Compound  Space group  Case  Method  Remark  Result
aqueous H2O2 oxidation of the Si-C bond in a Si(OSiH3)2(OH)-CH3 cluster representing low-k SiCOH  -  stepwise oxidation mechanism, 3 additional explicit waters, etchant concentration 1 mol/L  ωB97M-V/C-PCM//B3LYP-D4  this method missed its lab check; probably too high, as this functional overestimates saddles with a long O-O bond  ΔG of TS2 relative to the separated reactants (C–O formation, Si–C and O–O cleavage, H transfer, 25 °C) 175.8 kJ/mol
N diffusion along the coincidence interface of Ru(0001) with Ta-terminated WC-type TaN(0001)  -  16:13 lattice match, 13.9° rotation, strains of 2.2% and 2.2% in TaN  DFT (PBEsol)  the same calculation in r2SCAN missed its lab check; an idealized interface  diffusion activation energy along [2-1-10], including any defect formation 2.56 eV; diffusion activation energy along [01-10], including any defect formation 2.56 eV; change in diffusion activation energy from bulk to boundary (direction of lowest activation energy) 1.49 eV; ΔQ + E_seg for the direction of lowest activation energy, with ΔQ = Qgb − Q_bulk -1.54 eV
Cu(hfac)(cod) adsorbed on Al/Cu-terminated θ-CuAl2(101)  -  cod: 1,5-cyclooctadiene, hfac: hexafluoroacetylacetonate  rev-vdW-DF2  this method missed its lab check on binding energies  harmonic-oscillator adsorption free energy at 10 Pa, 200 °C -0.94 eV; harmonic-oscillator adsorption free energy at 10 Pa, 300 °C -0.63 eV; harmonic-oscillator adsorption free energy at 10 Pa, 400 °C -0.33 eV
(Ca, Zr) co-substituted perovskite SrTiO3 (1 Ca on Sr sites and 1 Zr on Ti sites per 8 formula units)  -  one SQS supercell relaxed to zero stress, P1 symmetry, apc ≤ bpc ≤ cpc, monodomain, fixed-strain response at T = 0 K  r2SCAN+rVV10 with PBEsol's Born charges and ε∞  this method missed its lab check; the perovskite cell's tilts and polarity may come from its cation order; seems to include a switch that may be irreversible; the cell is polar, so this may be a frozen ferroelectric's response; omits the quantum motion that keeps real SrTiO3 non-polar  ΔD/(ε0 ΔE) along b between E = ±1 MV/cm 196; electric-field-induced polarisation at 1 MV/cm along the stiffer of +b and −b 7.79 μC cm⁻²; dielectric energy density at 1 MV/cm applied in the less easily polarised sense of the b axis 3.44 J/cm³; P(1 MV/cm) − P(0) along the softer sense of b 26.70 μC cm⁻²; energy stored per unit volume in a 1 MV/cm field along the softer of the ±b directions 6.91 J/cm³
nitrided SiO2/Si(001)  -  Si atom (bonded to 1 O at 1.64 Å, 1 N at 1.74 Å and 2 Si at 2.34 to 2.36 Å; bonded to the added O; 1.2 Å into the Si from the interface) at a regular Si-Si bond with added O (charge 0; 1.1 Å into the Si from the interface) in a stack  HSE06 ΔSCF  atoms' shifts narrowly missed their lab check; one small model of the interface; the frozen core made Si's shifts 12% too large in test molecules  defect-induced shift in the Si 2p binding energy of the same atom 0.61 eV
amorphous In-Ga-Zn oxide (In:Ga:Zn = 1:1:2)  -  metal with a share of the trapped electrons at interstitial H (charge -1; with two electrons trapped on metals)  HSE06 on r2SCAN geometries  such values missed their lab check; a learned potential made the glass; some sites may ionize in a larger cell; some sites aren't minima in HSE06; most sites include a lasting rearrangement of the glass; most sites are probably less stable than at charge +1  ⁷¹Ga QCC magnitude (C_Q), avg. of 8 sites where the metal is Ga 22.3 MHz; minimum magnitude of C_Q(⁷¹Ga) over 8 such Ga sites 8.4 MHz; ⁷¹Ga nuclear quadrupole coupling constant C_Q (largest absolute value, 8 sites with Ga in that position) 32.2 MHz; 1σ spread of the ⁷¹Ga NQCC (C_Q, absolute value) across 8 Ga-occupied sites 6.7 MHz
amorphous In-Zn-O with In:Zn = 1:2  -  O atom (bonded to 4 Zn; 3.95 Å from the defect) at interstitial H (charge -1; as a hydroxyl; nearest metals Zn at 2.5 Å, Zn at 2.5 Å, In at 2.7 Å, In at 2.9 Å and Zn at 3.0 Å)  r2SCAN meta-GGA  such values missed their lab check; a learned potential made the glass; it may ionize in a larger cell; metals trap two of the electrons, and in HSE06 such forms are almost never as stable as charge +1; includes a lasting rearrangement of the glass  C_Q(¹⁷O) 1.55 MHz; ηQ 0.86
bare Cu(110)  -  surface Cu atom (bonded to 7 Cu, and to N of the adsorbate; 0.1 Å above the adsorbate-free surface's top heavy atom; one of 3 alike) beside the adsorbed product of the step N2H4 → NHNH2* + H* (N2H4 dissociates at a bond to H), coverage 0.93 per nm²  r2SCAN ΔSCF on r2SCAN+rVV10 geometries  the product may have lower forms  binding energy of the Cu 2p3/2 photoemission line (zero at the Fermi level, calibrated using one measured line) 932.43 eV; binding energy offset of the copper 2p3/2 photoemission peak from the substrate's own peak -0.37 eV; Cu 2p3/2 initial-state shift vs. the substrate line -0.55 eV; relaxation contribution to the Cu 2p3/2 chemical shift with respect to the substrate peak 0.18 eV
post-reaction complex for the gas-phase ligand metathesis Ta(CH3)3Cl2 + Zn(C2H5)2 → Ta(C2H5)(CH3)2Cl2 + Zn(C2H5)(CH3)  -  in the singlet electronic state  ωB97X-D3(BJ)  -  r(Zn–C) for the bond made in the reaction 1.95 Å; Zn-C Mayer bond order (bond formed by the reaction) 1.02
Ta(110) with 3.3×10¹⁴ cm⁻² F adsorbed on the terrace  -  etch step *TaOF + *F → TaOF2(g) (the Ta is an adatom, and takes F from the terrace), lateral cell area of 1.23 nm²  r2SCAN+rVV10  -  TS Bader partial charge on the reacting F atom -0.80 e
nitrogen dangling bond with two Si neighbours and one Ga neighbour plus an added F atom, near the interface of Si3N4 grown on the polar faces of GaN  -  amorphous Si3N4 on GaN(0001) (Ga face), interface no. 1, 1.1 Å from the interface into the Si3N4  r2SCAN meta-GGA  one site in one model; the site was built around H, so may be tight; a lower structure may be missing; the passivant doesn't stay bonded at the defect; the defect moves or rebonds away from this site; not checked against measurements  Eb(F) at constant q = -1 (vs. free F atom, Eb > 0 means bound) 2.53 eV; binding energy relative to an isolated F atom (positive if bound) with the Fermi level at the valence band maximum of GaN 0.89 eV; F binding energy Eb (free-atom reference, positive if bound, EF at GaN midgap) 2.54 eV; binding energy relative to an isolated F atom with the Fermi level at the conduction band minimum of GaN (positive = bound) 3.72 eV
the aqueous cleavage of the Si-O bond of SiF3-OSi(OH)3 (a cluster model of SiO2) by H3PO4 with H3O⁺  -  3 further explicit waters, etchant at 1 mol/L, its parts already together, associative path  LC-ωPBE-D3(BJ)/SMD//B3LYP-D4  this method missed its lab check; in ωB97M-V/SMD it lies below a neighboring minimum, so is no barrier from that side  first transition-state free energy with respect to infinitely separated reactants (silicon–oxygen bond formation and hydrogen transfer, 25 °C) 30.9 kJ/mol
tetragonal Al3Ru2  I4/mmm  substitutional Mn impurity at the Al site (MnAl), lowest-energy inequivalent site  PBEsol on r2SCAN geometries  not checked against measurements  Mn impurity formation energy, referenced to bulk Mn and bulk Al 1.30 eV
0.5 ML O(3-fold hollow)/Mo(110)-(2×1)  -  surface O atom (bonded to 3 Mo, and to Si of the adsorbate; 0.2 Å above the adsorbate-free surface's top heavy atom) beside reacted SiH2(NHtBu)2 (split into C8H21N2Si (on O) and H (on Mo)), θ = 0.55 nm⁻²  PBEsol ΔSCF on r2SCAN+rVV10 geometries  its lab check passed, but had no case like this; other products may be lower  binding energy of the O 1s photoemission line (zero at the Fermi level, calibrated using one measured line) 531.89 eV
the product complex of the gas-phase ligand exchange Pt(acac)2 + SiH2I2 → Pt(acac)I + SiH2IOC(CH3)(CHC(CH3)(O))  -  singlet; acac: acetylacetonate  PBE0-D3(BJ)//ωB97X-D3(BJ)  not checked against measurements  H_rel (298 K, separated reactants as zero) -149.3 kJ/mol
cubic Y2O3  Ia-3  F on O's site next to F on O's site, charge -1, spin 1/2, about C1 symmetry, nucleus: Y with 4 O at 2.19 to 2.34 Å and 1 F at 2.34 Å, with the most spin  PBEsol on HSE06 geometries  hardly checked against measurements for such a metal; the orbital term is left out, and may be large; the isotropic part lacks core polarization  isotropic part of the ⁸⁹Y hyperfine tensor -52.1 MHz; axial component b of the ⁸⁹Y hyperfine tensor (where A∥ = a + 2b) -2.77 MHz